Calculated properties

DFT (r2SCAN) predicts that KBa4O4 (space group I4/m) has a shear modulus of elasticity of 23 GPa and an elastic modulus (E) of 60 GPa.
r2SCAN+rVV10 gives LiSc6RhBr12 (space group R-3) a shear modulus of elasticity of 17 GPa and an elastic modulus (E) of 43 GPa.
DFT (r2SCAN) gives MnFeCo2 (space group P4/mmm) a shear modulus of elasticity of 124 GPa and an elastic modulus (E) of 310 GPa.
r2SCAN+U gives VSiO(PO4)2 (space group P4/ncc) a shear modulus of elasticity of 48 GPa and an elastic modulus (E) of 100 GPa.
r2SCAN+rVV10 gives beta-gallium monosulfide (space group P6_3/mmc) a shear modulus of elasticity of 22 GPa and an elastic modulus (E) of 55 GPa.
DFT (r2SCAN) predicts that Ca15Ge8SiO32 (space group P1) has a shear modulus of elasticity of 43 GPa and an elastic modulus (E) of 110 GPa.
DFT (r2SCAN) gives titanium(IV) oxide (space group P321) a shear modulus of elasticity of 104 GPa and an elastic modulus (E) of 270 GPa. When TiO2 (P42/mnm) is measured, the Young's modulus is 273 GPa (density 4200 kg/m3, read from graph). When TiO2 (phase not stated) is measured, the shear modulus is 112 GPa (298 K, isotropic average from single-crystal elastic constants).
DFT (r2SCAN) gives NbPt (space group Pmmm) a shear modulus of elasticity of 84 GPa and an elastic modulus (E) of 224 GPa.
DFT (r2SCAN) gives Sc3Ti3N5 (space group C2/m) a shear modulus of elasticity of 137 GPa and an elastic modulus (E) of 337 GPa.
DFT (r2SCAN) gives AgTeO3 (space group R-3) a shear modulus of elasticity of 55 GPa and an elastic modulus (E) of 147 GPa.
r2SCAN+rVV10 gives AcSi (space group Cmcm) a shear modulus of elasticity of 41 GPa and an elastic modulus (E) of 100 GPa.
DFT (r2SCAN) gives SrCoAl (space group P4/nmm) a shear modulus of elasticity of 26 GPa and an elastic modulus (E) of 63 GPa.